Simulation summary

Calculations on cubic PN$_{2}$ in Pa$\bar{3}$, #205 with r2SCAN meta-GGA yield an E$_{f}$ of 0.81 eV/atom. Calculations on Th3P4-type Th$_{3}$As$_{4}$ with r2SCAN meta-GGA yield an E$_{f}$ of -1.55 eV/atom. Calculations on orthorhombic Au$_{4}$PtMg in Amm2, #38 with r2SCAN meta-GGA yield an E$_{f}$ of -0.32 eV/atom. Calculations on triclinic ReNbO$_{6}$ in P1, #1 with r2SCAN+U yield an E$_{f}$ of -2.29 eV/atom.